DFT results

Within PBEsol, orthorhombic Ga2In2PAs3 in Pmm2, #25 is found to have a lowest Γ-point phonon frequency excluding acoustic modes (imaginary reported as negative) of 50.06 cm-1.
In4GaN2Sb3 in R3m was studied in PBEsol, where its lowest Γ-point phonon frequency excluding acoustic modes (imaginary reported as negative) equals 20.11 cm-1.
Within PBEsol, rhombohedral TaCsO3 in R-3, #148 is found to have a lowest Γ-point phonon frequency excluding acoustic modes (imaginary reported as negative) of 68.66 cm-1, a mean clamped-ion dielectric constant of 3.734, a long-wavelength refractive index n∞ averaged over polarisation directions of 1.932 and a signed birefringence (nε − nω) of -0.182.
rhombohedral Cu2RhBa2 in R-3m, #166 was studied in PET-MAD-S 1.6 (machine-learned potential), where its lowest Γ-point phonon frequency excluding acoustic modes (imaginary reported as negative) equals 33.04 cm-1.
Within PBEsol, triclinic Al2Ga2TeS3Se2 in P1, #1 is found to have a lowest Γ-point phonon frequency excluding acoustic modes (imaginary reported as negative) of 56.11 cm-1.
tetragonal Ga4Cu2Fe in I4/mmm, #139 (-3% (100) biaxial strain) was studied in PBEsol, where its lowest Γ-point phonon frequency excluding acoustic modes (imaginary reported as negative) equals 51.15 cm-1.
Within PBEsol, SrHfAs2O8 in P-3m1 is found to have a lowest Γ-point phonon frequency excluding acoustic modes (imaginary reported as negative) of -69.34 cm-1, a mean clamped-ion dielectric constant of 3.375, a long-wavelength refractive index n∞ averaged over polarisation directions of 1.837 and a signed birefringence (nε − nω) of -0.018.
Within r²SCAN, orthorhombic ordered Sn0.25Ge0.125Si0.625 in Cmm2, #35 is found to have a lowest Γ-point phonon frequency excluding acoustic modes (imaginary reported as negative) of 73.19 cm-1, a κl,avg (300 K) of 37.43 W/(m K) and an average lattice thermal conductivity of the isotopically pure crystal at 300 K of 42.80 W/(m K).
tetragonal Pd2Ti in I4/mmm, #139 was studied in MEAM (force field), where its lowest Γ-point phonon frequency excluding acoustic modes (imaginary reported as negative) equals 162.1 cm-1.
Within PET-OMAD-S+D3(BJ) (machine-learned potential), Cd6SeS3Te2 in C2 is found to have a lowest Γ-point phonon frequency excluding acoustic modes (imaginary reported as negative) of 29.44 cm-1.
Within PBEsol, Na2RhO2F in P-3m1 is found to have a lowest Γ-point phonon frequency excluding acoustic modes (imaginary reported as negative) of 115.2 cm-1, a mean clamped-ion dielectric constant of 4.932, a long-wavelength refractive index n∞ averaged over polarisation directions of 2.221 and a signed birefringence (nε − nω) of -0.816.
Within MACE-MPA-0 (machine-learned potential), trigonal Ta3Ti3C2N4 in P3m1, #156 is found to have a lowest Γ-point phonon frequency excluding acoustic modes (imaginary reported as negative) of 31.32 cm-1.
Within r²SCAN, orthorhombic ZnNa2Cl4 in Cmmm, #65 is found to have a lowest Γ-point phonon frequency excluding acoustic modes (imaginary reported as negative) of 73.81 cm-1, a mean clamped-ion dielectric constant of 2.598 and a long-wavelength refractive index n∞ averaged over polarisation directions of 1.612.
Within rVV10, trigonal TiHf2S6 in P-3m1, #164 (under biaxial strain of +2% in the (0001) plane, other dimensions fixed) is found to have a lowest Γ-point phonon frequency excluding acoustic modes (imaginary reported as negative) of -106.1 cm-1.
cubic InPdRuAl in F-43m, #216 was studied in r²SCAN, where its lowest Γ-point phonon frequency excluding acoustic modes (imaginary reported as negative) equals 156.8 cm-1.
ZnAl2SeS3 in Cm was studied in r²SCAN, where its lowest Γ-point phonon frequency excluding acoustic modes (imaginary reported as negative) equals 114.8 cm-1, its mean clamped-ion dielectric constant equals 4.966 and its long-wavelength refractive index n∞ averaged over polarisation directions equals 2.228.
Within PBEsol, orthorhombic PtCoW in Imm2, #44 (-2% [010] uniaxial strain) is found to have a lowest Γ-point phonon frequency excluding acoustic modes (imaginary reported as negative) of 126.2 cm-1.
Within PBEsol, Mg2ZnO3 in P4/nmm (+1.5% uniaxial strain along [100]) is found to have a lowest Γ-point phonon frequency excluding acoustic modes (imaginary reported as negative) of 110.8 cm-1, a κl,avg (300 K) of 12.58 W/(m K), a κL perpendicular to c at 300 K of 14.27 W/(m K), a κL along the c axis at 300 K of 9.195 W/(m K) and an average lattice thermal conductivity of the isotopically pure crystal at 300 K of 12.86 W/(m K).
triclinic VKOBr3Cl in P1, #1 (+0.75% (001) biaxial strain) was studied in PBEsol, where its lowest Γ-point phonon frequency excluding acoustic modes (imaginary reported as negative) equals 52.47 cm-1.
tetragonal Ga2S2Te in I4_1md, #109 (+1.5% [100] uniaxial strain) was studied in r²SCAN, where its lowest Γ-point phonon frequency excluding acoustic modes (imaginary reported as negative) equals 51.74 cm-1, its mean clamped-ion dielectric constant equals 5.798 and its long-wavelength refractive index n∞ averaged over polarisation directions equals 2.408.
Within r²SCAN, monoclinic InP3Sb4 in Cm, #8 (in the unit cell of InB3Sb4) is found to have a lowest Γ-point phonon frequency excluding acoustic modes (imaginary reported as negative) of -69.10 cm-1.
Within MACE-MPA-0+D3(BJ) (machine-learned potential), orthorhombic SiH3I in Cmc2_1, #36 (at a pressure of 4 GPa) is found to have a lowest Γ-point phonon frequency excluding acoustic modes (imaginary reported as negative) of 42.79 cm-1.
famatinite Cu3SbS4 in I-42m, #121 (+1% [100] uniaxial strain) was studied in SevenNet-l3i5 (machine-learned potential), where its lowest Γ-point phonon frequency excluding acoustic modes (imaginary reported as negative) equals 59.50 cm-1.
trigonal CdSnS2 in P-3m1, #164 was studied in PET-MAD-S 1.6 (machine-learned potential), where its lowest Γ-point phonon frequency excluding acoustic modes (imaginary reported as negative) equals 37.93 cm-1.